{"formula": "C10H22MnN4O16P4", "sg": "P-1", "xc": "r2SCAN+U+rVV10", "occupation n_2p per C atom": 2.7, "occupied C 2p band centre relative to the VBM [eV]": -6.21, "occupation n_3p per P atom": 1.3, "occupied P 3p band centre relative to the VBM [eV]": -6.59, "occupation n_2p per O atom": 5.0, "occupied O 2p band centre relative to the VBM [eV]": -4.47}